DFT results

[DFT-r2SCAN] monoclinic AgZnGaS3 (silver zinc gallium sulfide) (space group Cm), (010) surface, thickness t = 9.5 Å: electron affinity = 3.9 eV
[rVV10] monoclinic Bi4ScSbTe9 (space group Cm), substitutional Ge on the Bi site (site 3 of 4), site fraction 1/12: substitution energy = 0.6 eV
[DFT-r2SCAN] La-Au-Ga-Al compound LaAuGaAl2, (100)-oriented film, t_film ≈ 9 Å, surface ∥ parent {100}_tet, In replacing the outermost Al: density of states within about 0.2 eV of the Fermi level = 0.526 states/eV per atom
[DFT-r2SCAN] monoclinic Al2In5NP6 (space group Cm): lattice constant a = 17.30 Å, lattice constant b = 3.992 Å, lattice constant c = 9.815 Å, β of the conventional cell = 111.5 °